Calculated properties

Hg2AgBr5 in Cm, #8 was studied in r2SCAN+rVV10, where its mean electron mass equals 0.39 electron masses.
Within r2SCAN+rVV10, Cs3Ce2NpTe6 in C2/m is found to have an electron mass (along a) of 17 m_e and an electron mass (along b) of 19 m_e.
Within r2SCAN+rVV10, SnCuBiTe3 in P2_1/m, #11 is found to have a resistivity times mean free path along worst axis of 337 ×10⁻¹⁶ Ω m².
Within DFT (r2SCAN), YAg2Zn9 in R-3m is found to have an elastic constant (C11) of 158 GPa, an elastic constant (C12) of 69.3 GPa, an elastic constant (C13) of 51.1 GPa, an elastic constant (C33) of 167 GPa, an elastic constant (C44) of 34.8 GPa and an elastic constant (C14) of 7.8 GPa.
Within DFT (r2SCAN), IrTl3F6 in Immm, #71 is found to have an energy above hull of 39 meV/atom, a cohesive energy of 3.67 eV/atom, a density of 7.76 g/cm³ and a formation energy with spin-orbit coupling of -1.759 eV/atom.
Within r2SCAN+rVV10, Pd3PtIn2Te6 in P-3m1 is found to have a volume of 25 Å³ per atom.
Within DFT (r2SCAN), antiperovskite Co3SnC in Pm-3m is found to have a magnetisation of 0.60 T and a spin polarisation at Fermi level of -43 %.
Within DFT (r2SCAN), Pd4Hf3P3 in Pnma, #62 is found to have a unscreened plasma energy of free electrons of 1.85 eV, a least unscreened plasma energy over polarisations of 1.61 eV, a lowest plasmon of 19.16 eV, a sunlight absorbed by an opaque piece of 49 %, a daylight through a 10 nm film of 21 % and a width of hyperbolic range of 0.00 eV.